compound & space group & case & method & remark & result \\
\hline
zinc-blende GaAs & F-43m & Be on Ga's site next to a vacancy of Ga, net spin 2 μB at charge -2 and 1 μB at charge -3 & r2SCAN + one-dimensional multiphonon theory with HSE06 coupling & the pair isn't bound at some charges; other routes probably dominate; such values missed their lab check badly, and real capture can be far faster & direct multiphonon-emission cross section for conduction-band electron capture at 300 K, q = -2 3.4e-20 cm² \\
diamond cubic silicon & Fd$\bar{3}$m & substitutional C neighboring substitutional Pt (C$_{\mathrm{Si}}$–Pt$_{\mathrm{Si}}$), net spin 0 μB at charge 0 and 1 μB at charge -1 & DD-r2SCAN + one-dimensional multiphonon theory with HSE06 coupling & from an extrapolated curve; such values missed their lab check badly, and real capture can be far faster & direct multiphonon-emission cross section for conduction-band electron capture at 300 K, q = 0 4.9e-16 cm² \\
beta-gallium(III) oxide & C2/m & Ca atom occupying a Ga lattice site neighboring a missing Ga atom (Ca$_{\mathrm{Ga}}$–V$_{\mathrm{Ga}}$), on the Ga site with 4 O neighbours at a mean 1.84 Å and the Ga site with 6 O neighbours at a mean 2.00 Å, net spin 2 μB at charge 0 and 1 μB at charge -1 & r2SCAN + one-dimensional multiphonon theory with HSE06 coupling & the same atoms are lower as another defect; the spin is unsure; the host also self-traps holes; from an extrapolated curve; near or past the s-wave limit, so it only shows fast capture; depends on where the coupling is taken; such values missed their lab check badly, and real capture can be far faster & hole capture cross-section σ$_p$ at 300 K via direct multiphonon emission, defect charge q = -1 before capture 2.2e-13 cm² \\
polar orthorhombic hafnia & Pca2$_1$ & Zr atom occupying a Hf lattice site (Zr$_{\mathrm{Hf}}$), net spin 0 μB at charge 0 and 1 μB at charge -1 & r2SCAN + one-dimensional multiphonon theory with HSE06 coupling & from an extrapolated curve; such values missed their lab check badly, and real capture can be far faster & direct multiphonon-emission cross section for conduction-band electron capture at 300 K, q = 0 2.9e-16 cm² \\
wurtzite AlN & P63mc & Ge on Al's site next to a vacancy of N, net spin 0 μB at charge -2 and 1 μB at charge -3 & HSE06 + one-dimensional multiphonon theory & such values missed their lab check badly, and real capture can be far faster & direct multiphonon-emission cross section for conduction-band electron capture at 300 K, q = -2 6.9e-20 cm²; direct multiphonon-emission cross section for conduction-band electron capture at 150 K, q = -2 5.2e-21 cm²; direct multiphonon-emission cross section for conduction-band electron capture at 450 K, q = -2 2.1e-19 cm²; nonradiative electron capture coefficient at 300 K, direct multiphonon emission, for a center initially in charge state -2 1.5e-12 cm³/s; local Arrhenius activation energy of the electron-capture cross-section σ$_n$ at about 300 K, trap charge -2 before capture 0.08 eV \\
baddeleyite (zirconium dioxide) & - & Fe atom occupying a Zr lattice site (Fe$_{\mathrm{Zr}}$), net spin 4 μB at charge 0 and 5 μB at charge -1 & HSE06 + one-dimensional multiphonon theory & the spin is unsure; the host also self-traps holes; from an extrapolated curve; near or past the s-wave limit, so it only shows fast capture; such values missed their lab check badly, and real capture can be far faster & hole capture cross-section σ$_p$ at 300 K via direct multiphonon emission, defect charge q = -1 before capture 3.1e-14 cm²; hole capture cross-section σ$_p$ at 150 K via direct multiphonon emission, defect charge q = -1 before capture 6.9e-14 cm²; hole capture cross-section σ$_p$ at 450 K via direct multiphonon emission, defect charge q = -1 before capture 1.9e-14 cm²; direct multiphonon rate coefficient for hole capture at T = 300 K into the defect with initial charge q = -1 2e-07 cm³/s; thermal activation energy of σ$_p$ near 300 K, hole capture by the defect in charge state -1 -0.03 eV \\
corundum (aluminum oxide) & - & C atom occupying an O lattice site (C$_{\mathrm{O}}$), net spin 1 μB at charge -1 and 0 μB at charge -2, in a metastable form at charge -2 & r2SCAN + one-dimensional multiphonon theory with HSE06 coupling & other routes probably dominate; such values missed their lab check badly, and real capture can be far faster & direct multiphonon-emission cross section for conduction-band electron capture at 300 K, q = -1 5.2e-23 cm² \\
sinoite (disilicon dinitride oxide) & - & P atom occupying a Si lattice site (P$_{\mathrm{Si}}$), net spin 0 μB at charge +1 and 1 μB at charge 0 & r2SCAN + one-dimensional multiphonon theory with HSE06 coupling & one charge is never the lowest (negative U); from an extrapolated curve; other routes probably dominate; such values missed their lab check badly, and real capture can be far faster & direct multiphonon-emission cross section for conduction-band electron capture at 300 K, q = +1 1.2e-15 cm² \\
4H-silicon carbide & - & Ge atom occupying a Si lattice site neighboring a Mg atom occupying a Si lattice site (Ge$_{\mathrm{Si}}$–Mg$_{\mathrm{Si}}$), on the hexagonal site of Si and the quasi-cubic site of Si, net spin 3 μB at charge +1 and 2 μB at charge 0 & r2SCAN + one-dimensional multiphonon theory with HSE06 coupling & the pair isn't bound at some charges; such values missed their lab check badly, and real capture can be far faster & hole capture cross-section σ$_p$ at 300 K via direct multiphonon emission, defect charge q = 0 before capture 8.8e-16 cm² \\
α-quartz silica & P3$_2$21 & C atom occupying a Si lattice site neighboring a F atom occupying an O lattice site (C$_{\mathrm{Si}}$–F$_{\mathrm{O}}$), net spin 0 μB at charge +1 and 1 μB at charge 0, in a metastable form at charge 0 & HSE06 + one-dimensional multiphonon theory & such values missed their lab check badly, and real capture can be far faster & hole capture cross-section σ$_p$ at 300 K via direct multiphonon emission, defect charge q = 0 before capture 4.1e-23 cm²; hole capture cross-section σ$_p$ at 150 K via direct multiphonon emission, defect charge q = 0 before capture 1.6e-23 cm²; hole capture cross-section σ$_p$ at 450 K via direct multiphonon emission, defect charge q = 0 before capture 2e-22 cm²; direct multiphonon rate coefficient for hole capture at T = 300 K into the defect with initial charge q = 0 2.3e-16 cm³/s; thermal activation energy of σ$_p$ near 300 K, hole capture by the defect in charge state 0 0.07 eV \\
HZO & Pc & Si atom occupying a Hf lattice site (Si$_{\mathrm{Hf}}$), net spin 0 μB at charge 0 and 1 μB at charge -1, in a metastable form at charge 0 & HSE06 + one-dimensional multiphonon theory & from an extrapolated curve; such values missed their lab check badly, and real capture can be far faster & direct multiphonon-emission cross section for conduction-band electron capture at 300 K, q = 0 1.5e-18 cm²; direct multiphonon-emission cross section for conduction-band electron capture at 150 K, q = 0 2.9e-20 cm²; direct multiphonon-emission cross section for conduction-band electron capture at 450 K, q = 0 9.5e-18 cm²; nonradiative electron capture coefficient at 300 K, direct multiphonon emission, for a center initially in charge state 0 1.3e-11 cm³/s; local Arrhenius activation energy of the electron-capture cross-section σ$_n$ at about 300 K, trap charge 0 before capture 0.13 eV \\
wurtzite zinc oxide & - & Au atom occupying a Zn lattice site (Au$_{\mathrm{Zn}}$), net spin 0 μB at charge +1 and 1 μB at charge 0 & DD-r2SCAN + one-dimensional multiphonon theory with HSE06 coupling & a lower electronic state was found; one vibration describes it poorly; near or past the s-wave limit, so it only shows fast capture; such values missed their lab check badly, and real capture can be far faster & hole capture cross-section σ$_p$ at 300 K via direct multiphonon emission, defect charge q = 0 before capture 2.2e-14 cm² \\
wurtzite gallium nitride & P6$_3$mc & Li atom occupying a Ga lattice site neighboring a S atom occupying a N lattice site (Li$_{\mathrm{Ga}}$–S$_{\mathrm{N}}$), net spin 2 μB at charge +1 and 1 μB at charge 0 & HISS + one-dimensional multiphonon theory with HSE06 coupling & such values missed their lab check badly, and real capture can be far faster & hole capture cross-section σ$_p$ at 300 K via direct multiphonon emission, defect charge q = 0 before capture 2.4e-14 cm² \\
β-silicon nitride & P6$_3$/m & P atom occupying a Si lattice site neighboring a P atom occupying a Si lattice site (P$_{\mathrm{Si}}$–P$_{\mathrm{Si}}$), net spin 0 μB at charge +2 and 1 μB at charge +1 & r2SCAN + one-dimensional multiphonon theory with HSE06 coupling & one charge is never the lowest (negative U); the pair isn't bound at some charges; such values missed their lab check badly, and real capture can be far faster & hole capture cross-section σ$_p$ at 300 K via direct multiphonon emission, defect charge q = +1 before capture 8.3e-20 cm² \\
monoclinic IGZO & P2/m & Ga-on-Zn antisite neighboring a missing In atom (Ga$_{\mathrm{Zn}}$–V$_{\mathrm{In}}$), with its cations ordered, on the In site with 6 O neighbours at a mean 2.19 Å, net spin 1 μB at charge -1 and 0 μB at charge -2 & DD-r2SCAN + one-dimensional multiphonon theory with HSE06 coupling & such values missed their lab check badly, and real capture can be far faster & direct multiphonon-emission cross section for conduction-band electron capture at 300 K, q = -1 9e-19 cm² \\
tetragonal STO & I4/mcm & Ag atom occupying a Ti lattice site (Ag$_{\mathrm{Ti}}$), net spin 1 μB at charge -2 and 0 μB at charge -3 & DD-r2SCAN + one-dimensional multiphonon theory with HSE06 coupling & depends on the cell's size; may include a distortion of the host itself; from an extrapolated curve; other routes probably dominate; such values missed their lab check badly, and real capture can be far faster & hole capture cross-section σ$_p$ at 300 K via direct multiphonon emission, defect charge q = -3 before capture 2.9e-20 cm² \\
cubic carbon & Fd$\bar{3}$m & substitutional Ge neighboring substitutional Mg (Ge$_{\mathrm{C}}$–Mg$_{\mathrm{C}}$), net spin 1 μB at charge -1 and 0 μB at charge -2 & r2SCAN + one-dimensional multiphonon theory with HSE06 coupling & it has rearranged away from the named sites; the pair isn't bound at some charges; one charge would lose its carrier to a band; such values missed their lab check badly, and real capture can be far faster & direct multiphonon-emission cross section for conduction-band electron capture at 300 K, q = -1 1.8e-20 cm² \\
anatase (titanium dioxide) & - & Fe atom occupying a Ti lattice site (Fe$_{\mathrm{Ti}}$), net spin 4 μB at charge 0 and 5 μB at charge -1 & r2SCAN + one-dimensional multiphonon theory with HSE06 coupling & the carrier changes its orbital on the way; the host also self-traps holes; from an extrapolated curve; other routes probably dominate; such values missed their lab check badly, and real capture can be far faster & hole capture cross-section σ$_p$ at 300 K via direct multiphonon emission, defect charge q = -1 before capture 5.6e-17 cm² \\